First-principles data

Crystal  Space group  Functional  Result
Sc2Pd3Si  P63/mmc, #194  r2SCAN meta-GGA  colour CIELAB (L*) 79; colour CIELAB (a*) 4; colour CIELAB (b*) 1; colour CIELAB (C*) 5
LaPd4P2  P42/mnm, #136  r2SCAN meta-GGA  interband ε2 (3 eV) 10; interband ε2 (5 eV) 7.0